Calculated properties

V_O–F complex near the a-SiO2/a-InGaZnO4 interface, model 2 (5.7 Å into the amorphous SiO2 from interface 1) was studied in r²SCAN (remark: one site in one model; shallow levels aren't counted), where its stable charge across the gap of amorphous InGaZnO4 equals 1 e.